Computed values

r2SCAN meta-GGA predicts that the Σ11 (110) twist grain boundary in fcc Al (remark: not checked against measurements) has a work of separation to the crystal's plain, relaxed faces of 1.51 J/m² and a work of cleaving the perfect crystal on the boundary's planes of 2.20 J/m².